{"compound": "a-In-Hf-O (In:Hf = 5:1) containing an H_i defect", "system": "EF at CBM, ½H₂ as reference state, 155-atom structure no. 6", "method": "HISS", "remark": "a learned potential made the glass; not checked against measurements; includes a lasting rearrangement of the glass", "formation energy E_f at the most favorable site for OH with two neighboring trapped electrons at charge -1 [eV]": -0.10}
{"compound": "a-In-Mg-O (In:Mg = 5:1) containing an H_i defect", "system": "EF at CBM, ½H₂ as reference state, 145-atom structure no. 6", "method": "HSE06", "remark": "a learned potential made the glass; not checked against measurements", "site-minimum formation energy, charge +1 [eV]": -1.67, "lowest formation energy over sites at charge -1, considering only hydride configurations at -1 [eV]": 1.22}
{"compound": "interstitial H in amorphous In-W-Zn oxide (In:W:Zn = 3:1:2)", "system": "155-atom sample no. 6, Fermi level at the conduction band minimum, against ½H2", "method": "HISS", "remark": "a learned potential made the glass; not checked against measurements; includes a lasting rearrangement of the glass", "formation energy E_f at the most favorable site for OH with two neighboring trapped electrons at charge -1 [eV]": -1.58}